Calculated properties

When Ca4Ir2NiPtN4 in Fmmm, orthorhombic is calculated with PET-OMat-S (machine-learned potential), the formation energy from the elements is -0.70 eV/atom.

We ran AM05 on ordered Hf$_{0.5}$Ti$_{1.5}$P in I4mm (remark: doubtful: it includes the strain energy of another functional's geometry) and found that its formation energy from the elements is -1.15 eV/atom.

When Ca4BiTe2Br in P2 is calculated with vdW-DF-cx (remark: doubtful: it includes the strain energy of another functional's geometry), the formation energy from the elements is -1.63 eV/atom.

We ran r²SCAN-L on rubidium lead iodide in R-3c (remark: doubtful: it includes the strain energy of another functional's geometry) and found that its formation energy from the elements is -1.24 eV/atom.

When CaSnS2 in P4/nmm (started as P21/m) is calculated with RPA@r²SCAN (remark: doubtful: it includes the strain energy of another functional's geometry), the formation energy from the elements is -1.48 eV/atom.

We ran PET-OMAD-S (machine-learned potential) on PbHg$_2$ZnS$_4$ in R3m and found that its formation energy from the elements is -0.34 eV/atom.

We ran DFT-LDA on L10 NiFe in P4/mmm (remark: doubtful: it includes the strain energy of another functional's geometry) and found that its formation energy from the elements is 0.01 eV/atom.

We ran GGA-PBEsol on BaPdS$_3$ in P6$_3$/mmc and found that its formation energy from the elements is -0.99 eV/atom.

When CrTiCl$_5$ in Immm is calculated with r²SCAN, the formation energy from the elements is -1.51 eV/atom.

When V3Se2Te4 in P3m1 is calculated with PET-OMat-S (machine-learned potential) (remark: doubtful: it includes the strain energy of another functional's geometry), the formation energy from the elements is -0.42 eV/atom.

We ran GGA-PBEsol on MgSc$_2$Ir in P4/mmm and found that its formation energy from the elements is -0.55 eV/atom.

We ran GGA-PBEsol on ErOH in F-43m and found that its formation energy from the elements is -2.15 eV/atom.

We ran r²SCAN on Ag2GeSSe2 in Cmc21 and found that its formation energy from the elements is -0.25 eV/atom.

When Hf$_4$TiS$_4$Se$_6$ in P3m1 is calculated with HSE (remark: doubtful: it includes the strain energy of another functional's geometry), the formation energy from the elements is -1.55 eV/atom.

When AsSbSTe2 in Imm2 is calculated with AM05 (remark: doubtful: it includes the strain energy of another functional's geometry), the formation energy from the elements is 0.07 eV/atom.

When Al$_2$Ga$_6$P$_2$Sb$_5$As in Cm is calculated with HSE (remark: doubtful: it includes the strain energy of another functional's geometry), the formation energy from the elements is -0.30 eV/atom.